Calculated properties

r2SCAN+rVV10 predicts that wurtzite AlN containing 16.7 at.% lanthanum relative to total cations ((0001) growth plane, +2% biaxial strain, one quasi-random Al40La8N48 simulation cell, free of domain walls) has a clamped-ion piezoelectric constant e33 of -0.55 C/m², a relaxed-ion minus clamped-ion piezoelectric constant e33 of 2.04 C/m² and an unrelaxed-ion elastic constant C33 of 377 GPa.
r2SCAN+rVV10 gives wurtzite AlN containing 16.7 at.% boron relative to total cations ((0001) growth plane, -3% biaxial strain, one quasi-random Al40B8N48 simulation cell, free of domain walls) (remark: linear only in small strains; functionals disagree widely) a clamped-ion piezoelectric constant e33 of -0.66 C/m² and a relaxed-ion minus clamped-ion piezoelectric constant e33 of 0.23 C/m².
r2SCAN+rVV10 predicts that polar orthorhombic (Pca21) Hf0.5Zr0.5O2 with Sr on 3.12% of the cation sites and compensating vacancies on 1.56% of the O sites ((001) film at +2% biaxial strain, one quasi-random Zr16Hf15SrO63 cell, single domain, axis 1 the long one and 3 along the polarization as counted from fluorite) has a clamped-ion piezoelectric constant e33 of 0.55 C/m², a relaxed-ion minus clamped-ion piezoelectric constant e33 of -2.65 C/m² and an unrelaxed-ion elastic constant C33 of 408 GPa.
r2SCAN+rVV10 predicts that ZrO2 in the polar orthorhombic Pca2_1 phase (single-domain (101) epitaxial film at +2% in-plane biaxial strain, 1 ∥ long axis, 3 ∥ polarization defined relative to the fluorite phase) has a clamped-ion piezoelectric constant e33 of 0.64 C/m², a relaxed-ion minus clamped-ion piezoelectric constant e33 of -2.35 C/m² and an unrelaxed-ion elastic constant C33 of 413 GPa.
r2SCAN+rVV10 predicts that HfO2 in the polar orthorhombic Pca2_1 phase (single-domain (001) epitaxial film at 0% in-plane biaxial strain, 1 ∥ long axis, 3 ∥ polarization defined relative to the fluorite phase) has a clamped-ion piezoelectric constant e33 of 0.62 C/m², a relaxed-ion minus clamped-ion piezoelectric constant e33 of -2.02 C/m² and an unrelaxed-ion elastic constant C33 of 455 GPa.
r2SCAN+rVV10 gives polar orthorhombic (Pca21) HfO2 with Ba on 3.12% of the cation sites and compensating vacancies on 1.56% of the O sites ((111) film at +2% biaxial strain, one quasi-random Hf31BaO63 cell, single domain, axis 1 the long one and 3 along the polarization as counted from fluorite) a clamped-ion piezoelectric constant e33 of 0.57 C/m², a relaxed-ion minus clamped-ion piezoelectric constant e33 of -2.02 C/m² and an unrelaxed-ion elastic constant C33 of 421 GPa.
r2SCAN+rVV10 predicts that magnesium- and zirconium-codoped wurtzite AlN, with 16.7% and 16.7% of cation sites occupied, respectively ((0001) growth plane, -2% biaxial strain, one quasi-random Al32Mg8Zr8N48 simulation cell, free of domain walls) has a clamped-ion piezoelectric constant e33 of -0.60 C/m², a relaxed-ion minus clamped-ion piezoelectric constant e33 of 2.40 C/m² and an unrelaxed-ion elastic constant C33 of 421 GPa.
r2SCAN+rVV10 gives wurtzite GaN with Mg on 8.33% of the cation sites and Si on 8.33% of the cation sites ((0001) film at 0% biaxial strain, one quasi-random Ga40Mg4Si4N48 cell, single domain) a clamped-ion piezoelectric constant e33 of -0.79 C/m², a relaxed-ion minus clamped-ion piezoelectric constant e33 of 1.60 C/m² and an unrelaxed-ion elastic constant C33 of 462 GPa.
r2SCAN+rVV10 gives wurtzite Al0.67Sc0.33N with In on 2.08% of the cation sites (stress-free, one quasi-random Al31Sc16InN48 cell, single domain) a clamped-ion piezoelectric constant e33 of -0.52 C/m², a relaxed-ion minus clamped-ion piezoelectric constant e33 of 3.02 C/m² and an unrelaxed-ion elastic constant C33 of 362 GPa.
r2SCAN+rVV10 predicts that wurtzite ZnO containing 50 at.% magnesium relative to total cations (cell and ions relaxed to zero stress, one Zn24Mg24O48 SQS cell, single ferroelectric domain) has a clamped-ion piezoelectric constant e33 of -0.39 C/m², a relaxed-ion minus clamped-ion piezoelectric constant e33 of 1.93 C/m² and an unrelaxed-ion elastic constant C33 of 283 GPa.
r2SCAN+rVV10 gives wurtzite Al0.75Sc0.25N with Mg on 2.08% of the cation sites and Si on 2.08% of the cation sites (stress-free, one quasi-random Al34Sc12SiMgN48 cell, single domain) a clamped-ion piezoelectric constant e33 of -0.51 C/m², a relaxed-ion minus clamped-ion piezoelectric constant e33 of 2.68 C/m² and an unrelaxed-ion elastic constant C33 of 389 GPa.
r2SCAN+rVV10 predicts that wurtzite Al0.67Sc0.33N with Si on 4.17% of the cation sites and C on 4.17% of the anion sites (cell and ions relaxed to zero stress, one Al30Sc16Si2C2N46 SQS cell, single ferroelectric domain) has a clamped-ion piezoelectric constant e33 of -0.51 C/m², a relaxed-ion minus clamped-ion piezoelectric constant e33 of 3.00 C/m² and an unrelaxed-ion elastic constant C33 of 369 GPa.
r2SCAN+rVV10 gives Hf0.5Zr0.5O2:(In,Nb) in the polar Pca2₁ phase, on 12.5% and 12.5% of cation sites respectively (zero stress, single Hf12Zr12In4Nb4O64 SQS, single domain, axis 1 ∥ long axis, axis 3 ∥ P (fluorite reference)) a clamped-ion piezoelectric constant e33 of 0.63 C/m², a relaxed-ion minus clamped-ion piezoelectric constant e33 of -2.38 C/m² and an unrelaxed-ion elastic constant C33 of 430 GPa.
r2SCAN+rVV10 predicts that polar o-phase (Pca21) Hf0.25Zr0.75O2 containing uncompensated O vacancies at a site concentration of 3.12% (zero stress, single Zr24Hf8O62 SQS, single domain, axis 1 ∥ long axis, axis 3 ∥ P (fluorite reference)) has a clamped-ion piezoelectric constant e33 of 0.66 C/m², a relaxed-ion minus clamped-ion piezoelectric constant e33 of -2.60 C/m² and an unrelaxed-ion elastic constant C33 of 412 GPa.
r2SCAN+rVV10 gives wurtzite Al0.67Sc0.33N with Zn on 4.17% of the cation sites and O on 4.17% of the anion sites (cell and ions relaxed to zero stress, one Al30Sc16Zn2N46O2 SQS cell, single ferroelectric domain) a clamped-ion piezoelectric constant e33 of -0.48 C/m², a relaxed-ion minus clamped-ion piezoelectric constant e33 of 3.36 C/m² and an unrelaxed-ion elastic constant C33 of 355 GPa.
r2SCAN+rVV10 gives lithium- and tantalum-codoped wurtzite AlN, with 12.5% and 12.5% of cation sites occupied, respectively (cell and ions relaxed to zero stress, one Al36Li6Ta6N48 SQS cell, single ferroelectric domain) (remark: the gap is narrow, which makes responses unsure) a clamped-ion piezoelectric constant e33 of -0.29 C/m², a relaxed-ion minus clamped-ion piezoelectric constant e33 of 2.26 C/m² and an unrelaxed-ion elastic constant C33 of 412 GPa.